derived from HSE06, and from the study of self-trapping (r2SCAN, with the carrier's self-interaction removed), with any spin-orbit correction gives CsGa4O(OH)3F8 [Cm] a computed band gap, with any spin-orbit shift, less the depth of the self-trapped hole's level of 1.75 eV.
derived from HSE06, and from the study of self-trapping (r2SCAN, with the carrier's self-interaction removed), with any spin-orbit correction predicts that K₃AgMg₄(AsO₄)₂(PO₄)₂·4H₂O [P1] has a computed band gap, with any spin-orbit shift, less the depth of the self-trapped hole's level of 1.99 eV.
derived from HSE06, and from the study of self-trapping (r2SCAN, with the carrier's self-interaction removed), with any spin-orbit correction predicts that K₂(NO₂)(NO₃) [P1] has a computed band gap, with any spin-orbit shift, less the depth of the self-trapped hole's level of 1.55 eV.
derived from HSE06, and from the study of self-trapping (r2SCAN, with the carrier's self-interaction removed), with any spin-orbit correction predicts that Mg₄HfSn₄GeF₃₀ [P1] has a computed band gap, with any spin-orbit shift, less the depth of the self-trapped hole's level of 1.28 eV.
derived from HSE06, and from the study of self-trapping (r2SCAN+rVV10, with the carrier's self-interaction removed), with any spin-orbit correction predicts that As₄O₈ [C2/c] has a computed band gap, with any spin-orbit shift, less the depth of the self-trapped hole's level of 2.62 eV.
derived from HSE06, and from the study of self-trapping (r2SCAN+rVV10, with the carrier's self-interaction removed), with any spin-orbit correction gives Sm₃Sc(HO₂)(SeO₄)₄(OH)₃·4H₂O [P1] (remark: 4f levels left out) a computed band gap, with any spin-orbit shift, less the depth of the self-trapped hole's level of 1.57 eV.
derived from HSE06, and from the study of self-trapping (r2SCAN, with the carrier's self-interaction removed), with any spin-orbit correction predicts that TlDy₁₅O₂₃(O₂) [P1] (remark: 4f levels left out) has a computed band gap, with any spin-orbit shift, less the depth of the self-trapped hole's level of 1.60 eV.
derived from HSE06, and from the study of self-trapping (r2SCAN, with the carrier's self-interaction removed), with any spin-orbit correction predicts that CsTlZrF8 [C2/c] has a computed band gap, with any spin-orbit shift, less the depth of the self-trapped hole's level of 0.89 eV.